Relaxed structures from a DFT study of the gas-phase ligand exchange ReF6 + Al(C2H5)3 → Re(C2H5)F5 + Al(C2H5)2F

They can include metastable forms and fragments. Learned potentials proposed many of the starting structures.

A free molecule (2 C, 5 F, 5 H and 1 Re atoms, doublet), relaxed in ωB97X-D3(BJ):
13
pbc="F F F"
Re 0.653 0.422 1.145
C -0.801 0.152 -0.324
H -1.001 1.199 -0.615
H -1.637 -0.244 0.28
C -0.497 -0.724 -1.521
H -0.274 -1.754 -1.209
H -1.372 -0.752 -2.19
H 0.356 -0.328 -2.092
F 1.623 0.92 -0.362
F 0.401 2.219 1.463
F 2.381 0.008 1.703
F -0.424 0.319 2.635
F 0.593 -1.436 1.086

The products' complex (1 Al, 6 C, 6 F, 15 H and 1 Re atoms, doublet), relaxed in ωB97X-D3(BJ):
29
pbc="F F F"
Re 0.155 -1.674 1.13
F -0.827 -2.362 -0.291
F -1.519 -0.48 1.189
F -0.793 -2.86 2.173
F 1.478 -2.599 2.066
F 0.749 -0.267 2.177
F 0.341 -0.051 -0.226
Al -1.147 0.969 0.109
C -0.63 2.518 1.169
H -1.338 3.344 0.974
H -0.734 2.282 2.243
C 0.808 2.988 0.882
H 1.085 3.879 1.47
H 0.95 3.249 -0.181
H 1.542 2.201 1.121
C -2.316 0.981 -1.443
H -1.942 1.769 -2.126
H -3.306 1.351 -1.116
C -2.476 -0.343 -2.205
H -2.9 -1.131 -1.563
H -3.137 -0.244 -3.083
H -1.507 -0.723 -2.567
C 1.649 -2.18 -0.314
H 1.699 -3.275 -0.217
H 1.204 -1.918 -1.28
C 2.969 -1.485 -0.057
H 3.682 -1.788 -0.842
H 2.864 -0.392 -0.11
H 3.399 -1.759 0.915

The reactants' complex (1 Al, 6 C, 6 F, 15 H and 1 Re atoms, doublet), relaxed in ωB97X-D3(BJ):
29
pbc="F F F"
Re 1.565 1.238 2.533
F 0.998 2.634 1.481
F 2.296 2.433 3.712
F -0.003 1.252 3.412
F 0.823 -0.016 1.338
F 2.136 -0.156 3.59
F 3.091 1.157 1.588
Al -0.352 -0.012 -0.521
C -1.865 0.991 0.242
H -1.51 1.934 0.698
H -2.512 1.32 -0.594
C -2.703 0.19 1.252
H -3.552 0.764 1.662
H -2.098 -0.147 2.112
H -3.119 -0.722 0.793
C -0.488 -1.963 -0.698
H -1.066 -2.4 0.136
H 0.516 -2.424 -0.643
C -1.149 -2.335 -2.038
H -0.579 -1.938 -2.896
H -1.235 -3.425 -2.191
H -2.17 -1.922 -2.118
C 1.02 0.914 -1.587
H 0.562 1.205 -2.552
H 1.296 1.875 -1.114
C 2.274 0.066 -1.851
H 3.027 0.586 -2.469
H 2.777 -0.226 -0.912
H 2.022 -0.874 -2.369
